First-principles data

According to PBEsol ΔSCF on r2SCAN+rVV10 geometries, a C atom (in a molecule with no bond to the surface; bonded to 3 H and N) of intact adsorbed MeNH2 on α-cristobalite SiO2(101) with 4.9 single silanols per nm² (coverage 0.61 per nm²) (remark: its lab check passed, but had no case like this) has a core-level C 1s binding energy (from the vacuum level of the adsorbate-free surface, calibrated to one measured line) of 291.52 eV.